Simulation summary

formula; system; functional; remark; (+2/+1) charge transition level above the a-InGaZnO4 VBM [eV]
interstitial In near the interface of a-SiO2 on a-InGaZnO4 (interface model 2); within amorphous SiO2, 0.6 Å off interface 1, attached to 6 O in charge state q = +3, to 6 O in charge state q = +1; TASK; "one site in one model; a metastable level in HSE06; the same calculation in HSE06 missed its lab check"; 1.15